Simulation summary

Compound & Symmetry & System & Functional & Remark & Result \\
\hline
triclinic LiCl$_{2}$ & P$\bar{1}$ & - & HSE06 hybrid DFT & doubtful: it includes the strain energy of another functional's geometry & E$_{form}$ -1.28 eV/atom \\
Zr2Ti2CrN5 & I4/mmm & (110) surface, 6.6 Å film & HSE06 hybrid DFT & - & calculated band-gap energy 0.00 eV \\
tetragonal CoCu$_{8}$ (100) & I4/mmm & film thickness 11.3 Å & HSE06 hybrid DFT & - & workfunction 4.27 eV \\
tetragonal MoSi$_{7}$C$_{8}$ & I$\bar{4}$m2 & - & TM & - & density of states N(E) averaged over approximately E$_{F}$ ± 0.4 eV 0.149 states/eV per atom; spin polarization near the Fermi level 25.04 %; largest atomic spin magnetic moment 1.371 Bohr magnetons \\
Ba4PdSeI2 & P2/m & neutral Pd interstitial, 32-atom cell, from the pure elements & r2SCAN+SOC & doubtful: it includes the strain energy of another functional's geometry & energy of formation -0.31 eV \\
cubic PtSbTe & P2$_{1}$3 & - & r2SCAN meta-GGA & - & average volume per atom 24.0 A^3/atom \\
tetragonal RuIr$_{6}$Ga & P4/mmm & substitutional Hg impurity at the Ga site (Hg$_{\mathrm{Ga}}$), 1 out of 4 & SCAN+rVV10 & - & density of states N(E) averaged over approximately E$_{F}$ ± 0.4 eV 0.683 states/eV per atom \\
tetragonal Ti$_{5}$CN$_{4}$ (001) & I4/mmm & film thickness 10.6 Å & r2SCAN+rVV10 & - & workfunction 2.75 eV \\
Ti3Mn4Cr & Im-3m & - & r2SCAN meta-GGA & doubtful & E$_{form}$ 0.06 eV/atom \\
trigonal FeCo$_{3}$Pd$_{2}$ (11$\bar{2}$0) & P3m1 & film thickness 3.9 Å & DFT (PBEsol) & - & density of states N(E) averaged over approximately E$_{F}$ ± 0.2 eV 1.241 states/eV per atom; largest atomic spin magnetic moment 2.997 Bohr magnetons \\
tetragonal V$_{2}$Ir$_{3}$Al & P4/mmm & substitutional Ge impurity at the Al site (Ge$_{\mathrm{Al}}$), 1 out of 4 & r2SCAN+SOC & - & substitution energy E$_{sub}$ 1.82 eV \\
orthorhombic Sc$_{2}$Ag$_{3}$Ga$_{2}$ (100) & Cmmm & film thickness 10.3 Å & HSE06 hybrid DFT & doubtful: the differences between the cells may be largely numerical noise or rounding & workfunction 3.80 eV \\